Calculated properties

Task: estimate the rev-vdW-DF2 result for the elementary step CH₃N(CH₂)CHCHN(CH₂)CH₃* → CH₃N(CH₂)CHCN(CH₂)CH₃* + H* on the Ni-terminated (100) surface of δ-Ni₂Si (axes b < a < c) (remark: not checked against measurements).
Answer: reaction energy (each species adsorbed separately) 0.94 eV

Task: estimate the optB88-vdW//rev-vdW-DF2 result for the reaction Al(dmap)(CH3)* → Al(dmap)* + CH3* on Cu(111) (dmap: 1-dimethylamino-2-propoxide) (remark: this method puts whole depositions too far uphill).
Answer: reaction energy (each species adsorbed separately) 0.58 eV

Q: What does rev-vdW-DF2//r2SCAN+rVV10 give for the reaction SiH2* → SiH* + H* (decomposition of an adsorbed fragment; the group's H moves to a surface Ge atom that is bonded to its site) bridging neighbouring atoms of two dimers in one row (Ge and Sn) on clean Ge(001)-(2×1) apart from the reaction site (2.56 nm² surface cell) (remark: not checked against measurements; other bonds change too; the initial surface has a lower form; the surface rearranged as it relaxed)?
A: The reaction energy is 0.62 eV.

Task: estimate the optB88-vdW//r2SCAN+rVV10 result for the reaction Hthd → C11H19O2* + H* (in which further bonds part too; Hthd = 2,2,6,6-tetramethyl-3,5-heptanedione (enol)) on bare W(110) (1.48 nm² cell) (remark: not checked against measurements; other bonds change too).
Answer: reaction energy (from the separated reactants to the adsorbed products) -3.09 eV

Q: What does rev-vdW-DF2 give for the reaction RuF5* + Si(CH3)3* → RuF4* + SiF(CH3)3* on Ru(0001) (remark: this method puts whole depositions too far uphill)?
A: The reaction energy (each species adsorbed separately) is -0.61 eV.

Task: estimate the rev-vdW-DF2 result for the reaction RuO2* → RuO* + O* on Al-terminated RuAl(100) precovered with 20.5 O per nm² (1.07 nm² cell) (remark: this method puts whole depositions too far uphill; the surface itself rearranges; the layer rearranges into a higher form than its reference, and a lower one may exist; an adsorbed state may be short-lived; the layer has a lower arrangement that the search missed; may include a further rebuilding of the surface).
Answer: reaction energy (each species adsorbed separately) -3.75 eV

Q: What does rev-vdW-DF2 give for the reaction Ru(EtCp)* + H* → Ru* + EtCpH* on Ru/Si-terminated CsCl-type RuSi(110) (EtCpH: 1-ethylcyclopentadiene) (remark: this method puts whole depositions too far uphill)?
A: The reaction energy (each species adsorbed separately) is 1.45 eV.

Task: estimate the r2SCAN+rVV10//rev-vdW-DF2 result for the reaction CH2* → CH* + H* on Si-terminated CoSi2(111) (remark: not checked against measurements).
Answer: reaction energy (each species adsorbed separately) 0.64 eV

Task: estimate the r2SCAN+rVV10 result for the reaction Si-N + H2O → Si-OH + H-N of one molecule with one Si-N bond in Si₅₂N₅₆H₁₆ supercell representing Si-rich amorphous SiN:H with 13 at% H (at one 1.81 Å bond picked for a low product, with the attacked Si bonded to 1 H, 2 N and 1 Si, and the leaving N to 3 Si at angles of 107° and 133° to the bond) (remark: this method missed its lab check on reaction energies; the glass is a bond-switching model; includes a lasting rearrangement of the glass).
Answer: reaction energy (from the free gas and the empty glass, negative if favourable) -1.29 eV

Task: estimate the optB88-vdW//rev-vdW-DF2 result for the reaction Ir(EtCp)(CO)2* → Ir(EtCp)(CO)* + CO* on Ir(111) (remark: this method puts whole depositions too far uphill).
Answer: reaction energy (each species adsorbed separately) -0.61 eV

Q: What does optB88-vdW//rev-vdW-DF2 give for the reaction Ta(N(CH3)2)2(NH3)* → Ta(N(CH3)2)2(NH2)* + H* on N-terminated ε-TaN(10-11) (remark: this method puts whole depositions too far uphill)?
A: The reaction energy (each species adsorbed separately) is -1.26 eV.

Task: estimate the HSE06-D3(BJ)//r2SCAN+rVV10 result for the reaction O-H* + MoO2Cl2 → O-MoO2Cl* + HCl at a full inhibitor layer of hexamethyldisilazane (bound by SiMe3(NHSiMe3) + H* → SiC3H9* + SiC3H11N; 2.7 per nm²) on amorphous Al₂O₃ with 7.2 OH/nm² (1.11 nm² supercell) (remark: not checked against measurements; one patch of a glass that a learned potential made; the slab has a lower form).
Answer: reaction energy (from the separated reactants to the separated products) 0.14 eV

Q: What does r2SCAN+rVV10//rev-vdW-DF2 give for breakdown of CH₂OH already adsorbed on N/Ti-terminated TiN(100) into CH₂* and OH* (remark: not checked against measurements)?
A: The reaction energy (each species adsorbed separately) is -0.27 eV.

Task: estimate the rev-vdW-DF2 result for the reaction Al(CH₃)₃I* + ScI₂* → Al(CH₃)₂I* + Sc(CH₃)I₂* on the Al/Sc-terminated Al₃Sc(111) surface (remark: this method puts whole depositions too far uphill; an adsorbate has partly split).
Answer: reaction energy (each species adsorbed separately) -0.57 eV

Q: What does ωB97M-V//r2SCAN+rVV10 give for the reaction [C2H3O2]* + HfCp2Me2 → Me* + [C2H3O2]Hf(C5H5)2Me (HfCp2Me2 = bis(cyclopentadienyl)dimethylhafnium) at a full inhibitor layer of acetic acid (bound by AcOH + OH* → C2H3O2* + H2O; 3.4 per nm²) on amorphous SiO₂ with 4.1 OH/nm² (1.45 nm² supercell) (remark: not checked against measurements; one patch of a glass that a learned potential made; the slab has a lower form)?
A: The reaction energy (from the separated reactants to the adsorbed products) is -1.70 eV.

Q: What does HSE06-D3(BJ)//r2SCAN+rVV10 give for the reaction SnCl4(g) → SnCl3* + Cl* (dissociative adsorption) at neighbouring atoms of two dimers in one row (bare Ge and bare Ge) on Si(001)-(2×1) with all other surface sites capped by H (2.36 nm² surface cell) (remark: not checked against measurements)?
A: The reaction energy (from the separated reactants to the product) is -3.09 eV.

Q: What does optB88-vdW//rev-vdW-DF2 give for the reaction CHCHCHCHCHO* → CHCCHCHCHO* + H* on Mo(110) (remark: not checked against measurements)?
A: The reaction energy (each species adsorbed separately) is -0.66 eV.

Q: What does r2SCAN+rVV10 give for the reaction NH2* + aniline → NHPh* + NH3 on amorphous Si₂N₂O functionalized with NH₂ at 1.7/nm², OH at 3.4/nm² and NH at 3.4/nm² (1.18 nm² supercell) (remark: not checked against measurements; its edge-sharing tetrahedra may be unusually reactive; one patch of a glass that a learned potential made; the slab has a lower form)?
A: The reaction energy (from the separated reactants to the adsorbed products) is -0.63 eV, the reaction energy (from the separated reactants to the separated products) is -0.23 eV and the desorption energy of the gaseous product is 0.40 eV.

Q: What does RPBE//rev-vdW-DF2 give for dissociation of cyclo[CH(SiH₂)CHCHCHCH]* into cyclo[CH(SiH)CHCHCHCH]* and H* on Si-terminated C54-TiSi₂(111) (remark: not checked against measurements)?
A: The reaction energy (each species adsorbed separately) is -0.22 eV.

Q: What does r2SCAN+rVV10//rev-vdW-DF2 give for Co–ligand bond scission on Al/Co-terminated CoAl(110) (Co(cyclo[C(CHCH₃)CHCHCHCH])* → Co* + cyclo[C(CHCH₃)CHCHCHCH]*) (remark: this method puts whole depositions too far uphill; the energy of spin polarization is rev-vdW-DF2's; the program warned about an electronic state; the slab's lower magnetic state isn't used)?
A: The reaction energy (each species adsorbed separately) is 0.73 eV.

Q: What does r2SCAN+rVV10//rev-vdW-DF2 give for the reaction AlCpI2* → AlI2* + (Cp)* on Al/Ir-terminated IrAl(110) (remark: this method puts whole depositions too far uphill)?
A: The reaction energy (each species adsorbed separately) is 0.43 eV.

Q: What does RPBE//rev-vdW-DF2 give for the dissociation of adsorbed SiI into adsorbed I and adsorbed Si on the Si-terminated NbSi₂(10-12) surface (remark: not checked against measurements; a pose with a barely broken bond is lower)?
A: The reaction energy (each species adsorbed separately) is -0.15 eV.

Q: What does r2SCAN+rVV10 give for the reaction Ru(tmm)(CO)3 → C7H5O3Ru* + H* (by C-H scission; Ru(tmm)(CO)3 = tricarbonyl(trimethylenemethane)ruthenium) on clean Co(0001) surface (0.84 nm² supercell) (remark: not checked against measurements)?
A: The reaction energy (from the separated reactants to the adsorbed products) is -2.90 eV.

Task: estimate the r2SCAN+rVV10 result for the reaction [C4H4N]* + HfCp(NMe2)3 → NMe2* + [C4H4N]Hf(C5H5)(NMe2)2 (HfCp(NMe2)3 = (cyclopentadienyl)tris(dimethylamido)hafnium) at a full inhibitor layer of pyrrole (bound by pyrrole + OH* → C4H4N* + H2O; 3.3 per nm²) on amorphous HfO₂ with 6.7 OH/nm² (1.19 nm² supercell) (remark: not checked against measurements; one patch of a glass that a learned potential made).
Answer: reaction energy (from the separated reactants to the adsorbed products) -1.04 eV and reaction energy (from the separated reactants to the separated products) 0.11 eV

Task: estimate the rev-vdW-DF2//r2SCAN+rVV10 result for the reaction O-GaMe2* + O3 → O-GaMe(OOOMe)* (oxidant's insertion; following O-H* + GaMe3 → O-GaMe2* + CH4; the grafted Ga is bonded to one O and one OH of the surface) on β-Ga₂O₃(010), hydroxylated, terminal OH 5.8 nm⁻², bridging OH 5.8 nm⁻² (1.37 nm² surface cell) (remark: not checked against measurements).
Answer: reaction energy (from the separated reactants to the product) -3.19 eV

Q: What does r2SCAN+rVV10 give for the reaction [C4H9O3P]H* + HfCl4 → [C4H9O3P]HfCl3* + HCl at a full inhibitor layer of butylphosphonic acid (bound by BuPO3H2 + OH* → PC4H10O3* + H2O; 3.4 per nm²) on amorphous MoO₃ with 4.1 OH/nm² (model of the native oxide on Mo) (1.46 nm² supercell) (remark: not checked against measurements; a chelated product may be lower; one patch of a glass that a learned potential made)?
A: The reaction energy (from the separated reactants to the adsorbed products) is -1.18 eV and the reaction energy (from the separated reactants to the separated products) is -0.93 eV.

Q: What does r2SCAN+rVV10//rev-vdW-DF2 give for CH₃C(CH)O(a) → CH₃C(C)O(a) + H(a) on the Rh(111) facet (remark: not checked against measurements; the slab's lower magnetic state isn't used)?
A: The reaction energy (each species adsorbed separately) is -0.08 eV.

Q: What does r2SCAN+rVV10//rev-vdW-DF2 give for CCHCHCHCO(a) → CCHCHCHC(a) + O(a) on the Ni(111) facet (remark: not checked against measurements)?
A: The reaction energy (each species adsorbed separately) is -0.62 eV.

Q: What does ωB97M-V//r2SCAN+rVV10 give for the reaction N-H* + SiMe2(tBu)(NMe2) → N-SiMe2(tBu)* + HNMe2 (SiMe2(tBu)(NMe2) = (tert-butyl)(dimethylamino)dimethylsilane) on a-Si₃N₄ slab terminated by NH₂ (4.3 nm⁻²) and NH (4.3 nm⁻²) (1.16 nm² supercell) (remark: not checked against measurements; its edge-sharing tetrahedra may be unusually reactive; one patch of a glass that a learned potential made; the slab has a lower form)?
A: The reaction energy (from the separated reactants to the adsorbed products) is -1.03 eV, the reaction energy (from the separated reactants to the separated products) is -0.63 eV and the desorption energy of the gaseous product is 0.40 eV.

Task: estimate the rev-vdW-DF2 result for NiCl₂(a) + H(a) → NiCl(a) + HCl(a) on NiSi₂(111) (Si-terminated) (remark: this method puts whole depositions too far uphill).
Answer: reaction energy (each species adsorbed separately) 0.49 eV

Q: What does r2SCAN+rVV10//rev-vdW-DF2 give for CH₃CC(a) → CH₂CC(a) + H(a) on the Al-terminated (110) face of Al₃Ti (remark: not checked against measurements)?
A: The reaction energy (each species adsorbed separately) is 0.32 eV.

Q: What does RPBE//rev-vdW-DF2 give for the reaction NH* + O* → OH* + N* on Sc/Si-terminated ScSi(010) (axes c < a < b) (remark: not checked against measurements; the program warned about an electronic state)?
A: The reaction energy (each species adsorbed separately) is 0.20 eV.